Q: What does transition-state theory on optB88-vdW//r²SCAN+rVV10 give for the reaction O-H* + RuO4 → O-RuO3(OH)* at a full inhibitor layer of CF3COOH (bound by CF3COOH + OH* → C2O2F3* + H2O; 3.4 per nm²) on a-SiO$_{2}$ (4.1 OH/nm²) (1.45 nm² surface unit cell, gas-phase pressure of 10 Pa) (remark: not checked against measurements; one patch of a glass that a learned potential made; the slab has a lower form; with estimated vibrations)?
A: The Arrhenius activation energy of the reaction from the adsorbed state (250 °C) is 1.68 eV, the log10 of the rate constant of the reaction from the adsorbed state in s⁻¹ (250 °C) is -5.0, the log10 of the reverse rate constant in s⁻¹ (250 °C) is 12.5 and the log10 of the forward rate per site in s⁻¹, ignoring the reverse reaction (250 °C) is -12.5.